Calculated properties

Calculations on Ba6SbP2I3 [C2/m] with r2SCAN+rVV10 yield a calculated energy band gap of 1.34 eV.

Calculations on Ga2RaGeS6 [P1] with DFT-r2SCAN yield a calculated energy band gap of 3.22 eV.

Calculations on U2(C2O4)F6·2H2O [C2/c] with DFT-HSE06 yield a calculated energy band gap of 3.48 eV.

With DFT-HSE06, we obtain for Ag5PSe4Br2 [Amm2] a calculated energy band gap of 1.85 eV.

Calculations on SrPdSn intermetallic [Pnma] with DFT-HSE06 yield a calculated energy band gap of 0.00 eV.

With DFT-HSE06, we obtain for NiFeP2O8 [R3] a calculated energy band gap of 1.22 eV.

Calculations on Sr2InSn2 intermetallic [C2/m] with DFT-HSE06 yield a calculated energy band gap of 0.00 eV.

Calculations on CrSO4F [C2/c] with DFT-HSE06 yield a calculated energy band gap of 4.71 eV.

Calculations on Nb2Pr2O7Cl2 [C2/m] with DFT-r2SCAN (remark: 4f levels left out) yield a calculated energy band gap of 3.03 eV.

With DFT-HSE06, we obtain for magnesium nickel oxide (Mg3Ni5O8) [R-3m] a calculated energy band gap of 4.64 eV.

Calculations on yttrium platinum arsenide (YPt5As) [P4/mmm] with DFT-HSE06 yield a calculated energy band gap of 0.00 eV.

Calculations on calcite-type gallium borate with DFT-HSE06 yield a calculated energy band gap of 6.26 eV.

Calculations on UO2Br2·3H2O [P2_1/c] with DFT-HSE06 yield a calculated energy band gap of 3.36 eV.

With DFT-HSE06, we obtain for BaIr2F12 [P-1] a calculated energy band gap of 2.04 eV.

Calculations on rubidium silver bismuth arsenide (Rb4Ag2BiAs) [Amm2] with DFT-HSE06 yield a calculated energy band gap of 1.56 eV.

With DFT-r2SCAN, we obtain for AgAu14Bi [P4/mmm] a calculated energy band gap of 0.00 eV.